Compound; Symmetry; Case; Theory; Remark; Highest optical phonon frequency at Γ [cm^-1]
Pt5GaP; P4/mmm; -4.5% uniaxial strain along [110]; SevenNet-l3i5 (machine-learned potential); without LO-TO splitting; 337
Y2LuAlS6; R3; on the lattice of Y2ScAlS6; r²SCAN; without LO-TO splitting; 361
trigonal AlPbTe₃; P3̄1m; -; vdW-DF3-opt2; without LO-TO splitting; 243
rhombohedral In₂Ga₃P₂As₃; R3m; -; r²SCAN; without LO-TO splitting; 362
tetragonal FeCo₂Pd; P4mm; -; PET-OMat-S (machine-learned potential); without LO-TO splitting; 245
orthorhombic CaAuLi; Imm2; -; PET-OMat-S (machine-learned potential); without LO-TO splitting; 362
monoclinic PbCdBr₂I₂; C2/m; -; DFT-LDA; without LO-TO splitting; 142
tetragonal W₂SO₅; P4mm; +0.5% biaxial strain in the (110) plane; r²SCAN; without LO-TO splitting; 1053
rhombohedral CaHgBr₂; R3̄m; -; GGA-PBEsol; without LO-TO splitting; 234
InGaAlP3; Imm2; -; r²SCAN; without LO-TO splitting; 434
ZrSi2N4; R3m; -; GGA-PBEsol; without LO-TO splitting; 917
triclinic CuMg₂As₂O₈; P1̄; -; r²SCAN; without LO-TO splitting; 895